DFT results

[r²SCAN+rVV10] MoSAt [#216]: size of the S NMR quadrupolar coupling C_Q = 7.44 MHz, max. NQR freq. (S) = 3.72 MHz, V_zz at the At nucleus = -47.8 ×10²¹ V/m², (V_xx − V_yy)/V_zz at the At site = 0.00